Crystal & Space group & Case & Method & Remark & Result \\
\hline
AlAgSc2 & Fm-3m & - & LDA & doubtful & DOS near E_F (about ±0.4 eV) 0.873 states/eV per atom \\
ThSc3As4 & Pm-3m & Ta substituting for Th, 1 in 4 & PBEsol & - & DOS near E_F (about ±0.4 eV) 0.300 states/eV per atom \\
Ni2B & I4/mcm & - & r2SCAN & - & DOS near E_F (about ±0.4 eV) 0.619 states/eV per atom \\
NaCl-type ScAs & - & neutral interstitial fluorine (F_{i}), 32-atom cell & PBEsol & - & DOS near E_F (about ±0.4 eV) 0.164 states/eV per atom \\
Nb2Ti3N5 & C2/m & sulfur replacing nitrogen (S_{N}) (site 3 of 3), 1 in 15 & PBEsol & - & DOS near E_F (about ±0.4 eV) 0.440 states/eV per atom \\
WNbTe4 & P-6m2 & - & rev-vdW-DF2 & - & DOS near E_F (about ±0.4 eV) 0.475 states/eV per atom \\
TiVSi2 & Cmmm & - & r2SCAN & - & DOS near E_F (about ±0.4 eV) 0.640 states/eV per atom \\
Heusler InAu2Lu & - & lead replacing indium (Pb_{In}), 1 in 8 & PBE & - & DOS near E_F (about ±0.4 eV) 0.369 states/eV per atom \\
EuB6 & Pm-3m & neutral Eu vacancy, 28-atom cell & PBEsol & - & DOS near E_F (about ±0.4 eV) 0.855 states/eV per atom; spin polarization near E_F 89.14 %; total spin moment m_s of the cell 19.6 Bohr magnetons; highest spin magnetic moment among all atomic sites 6.391 Bohr magnetons \\
Nb5Te4 & I4/m & neutral interstitial carbon (C_{i}), 27-atom cell & PBE & - & DOS near E_F (about ±0.4 eV) 0.604 states/eV per atom \\
Ti2Hf2CN3 & R-3m & neutral titanium-on-hafnium antisite defect (Ti_{Hf}), 32-atom cell & rSCAN & - & DOS near E_F (about ±0.4 eV) 0.304 states/eV per atom \\
Sc2YN3 & P-3m1 & carbon replacing nitrogen (C_{N}) (next to 3 Sc and 3 Y), 1 in 12 & LDA & doubtful & DOS near E_F (about ±0.4 eV) 0.171 states/eV per atom \\
Hf2GeSiTe2 & P-4m2 & tin replacing hafnium (Sn_{Hf}), 1 in 8 & PBEsol & - & DOS near E_F (about ±0.4 eV) 0.280 states/eV per atom \\
WMoNbS6 & P1 & - & GFN1-xTB (tight binding) & - & DOS near E_F (about ±0.4 eV) 0.494 states/eV per atom; G_H 25.63 GPa; Young's modulus (Voigt–Reuss–Hill average) 66.05 GPa; highest phonon frequency at q = 0 for the cell used in the calculation 394.7 cm^-1; alloy formation enthalpy from the Cm parent compounds NbW2S6 and NbMo2S6 -3.336 meV per atom; isotropic Poisson ratio (VRH) 0.288 \\
Al3Ti & C2/m & - & SCAN & - & DOS near E_F (about ±0.4 eV) 0.548 states/eV per atom \\
LaB12Pb & P4/mmm & neutral boron-site vacancy (V_{B}) (site 2 of 3), 28-atom cell & LDA & - & DOS near E_F (about ±0.4 eV) 0.145 states/eV per atom \\
SrSn4 & Cmcm & - & r2SCAN & - & DOS near E_F (about ±0.4 eV) 0.446 states/eV per atom \\
NiCoSi4 & P4/nmm & - & PBE & - & DOS near E_F (about ±0.4 eV) 0.214 states/eV per atom \\
ScMg2 & P6_3/mmc & - & LDA & - & DOS near E_F (about ±0.4 eV) 1.084 states/eV per atom \\
TiMo3Te8 & Pm & Bi substituting for Te (site 3 of 8), 6.25% Bi & rSCAN & - & DOS near E_F (about ±0.4 eV) 0.472 states/eV per atom \\
Cu5Co4Si3 & P-43m & - & rev-vdW-DF2 & - & DOS near E_F (about ±0.4 eV) 0.787 states/eV per atom \\
Mo3TiSe3Te5 & P3m1 & bismuth replacing selenium (Bi_{Se}) (site 3 of 3), 1 in 9 & r2SCAN & - & DOS near E_F (about ±0.4 eV) 0.290 states/eV per atom \\
Heusler InAg2Li & - & - & LDA & - & DOS near E_F (about ±0.4 eV) 0.291 states/eV per atom \\
NbTaV2S8 & Immm & - & PBEsol & - & DOS near E_F (about ±0.4 eV) 0.642 states/eV per atom \\
hcp Hf & - & - & PBEsol & - & DOS near E_F (about ±0.4 eV) 0.879 states/eV per atom; free-carrier plasma energy averaged over all directions 4.291 eV; intraband plasma energy for polarisation parallel to the basal plane 4.208 eV; ħω_p,c 4.452 eV; directionally averaged resistivity–mean free path product 13.32 10⁻¹⁶ Ω m²; ρλ figure of merit for basal-plane transport 14.77 10⁻¹⁶ Ω m² \\
Ba2TiNbO6 & P4/mmm & - & RPBE & - & DOS near E_F (about ±0.4 eV) 0.218 states/eV per atom \\
SbVS4 & P-6m2 & titanium replacing vanadium (Ti_{V}), 1 in 4 & PBE+D3(BJ) & - & DOS near E_F (about ±0.4 eV) 0.485 states/eV per atom; spin polarization near E_F 1.21 % \\
InAlTi6N2 & P4/mmm & - & optB88-vdW & - & DOS near E_F (about ±0.4 eV) 0.991 states/eV per atom \\
Hf2CN & R-3m & zirconium replacing hafnium (Zr_{Hf}), 1 in 14 & PBEsol & - & DOS near E_F (about ±0.4 eV) 0.220 states/eV per atom \\
ReW6 & P-1 & manganese replacing rhenium (Mn_{Re}), 1 in 4 & PBEsol & - & DOS near E_F (about ±0.4 eV) 0.601 states/eV per atom; spin polarization near E_F 8.42 %; total spin moment m_s of the cell 2.688 Bohr magnetons; highest spin magnetic moment among all atomic sites 2.450 Bohr magnetons \\
Sn3CGe2 & P3m1 & neutral tin-site vacancy (V_{Sn}) (next to 1 C), 24-atom cell & vdW-DF-C09 & - & DOS near E_F (about ±0.4 eV) 0.326 states/eV per atom \\
AlB2-type HfB2 & P6/mmm & - & r2SCAN & - & DOS near E_F (about ±0.4 eV) 0.084 states/eV per atom \\